At the rev-vdW-DF2 level, the reaction Ru(C2H5)Cp(CO)2* → Ru(cyclo[CCHCHCHCH])(C2H5)(CO)2* + H* on Ru(0001) precovered with 10.1 O per nm² (in-plane cell area 1.59 nm²) (remark: this method missed its lab check on clean surfaces' barriers; any barrier to entering the layer is left out) shows an apparent activation energy relative to the gas-phase reactant of 0.01 eV.
According to RPBE//rev-vdW-DF2, the reaction Mo(CH2CHCH2)Cp(CO)2* → Mo(CH2CHCH2)(CO)2* + (Cp)* on Mo(110) precovered with 4.6 H per nm² (in-plane cell area 1.75 nm²) (remark: DFT didn't follow the whole path) has an apparent activation energy relative to the gas-phase reactant of -0.07 eV.
According to optB88-vdW//rev-vdW-DF2, Rh(CH₂CHCH₂)₃* dissociation into Rh(CH₂CHCH₂)₂* and CH₂CHCH₂* on H-precovered Rh(111) (12.7 H/nm²) (in-plane cell area 1.57 nm²) (remark: the same calculation in rev-vdW-DF2 missed its lab check on clean surfaces' barriers; any barrier to entering the layer is left out; DFT didn't follow the whole path) has an apparent activation energy relative to the gas-phase reactant of -0.97 eV.
According to RPBE//rev-vdW-DF2, the surface reaction *HF → *F + *H on the Ir(211) surface already carrying 14.6 fluorine atoms per nm² (in-plane cell area 1.09 nm²) (remark: the layer has a lower arrangement that the search missed; the layer rearranges into a higher form than its reference, and a lower one may exist; only an estimate, as no saddle converged) has an apparent activation energy relative to the gas-phase reactant of 2.09 eV and a coverage-induced shift of the transition-state energy from its clean-surface value, both relative to the gas phase of 1.74 eV.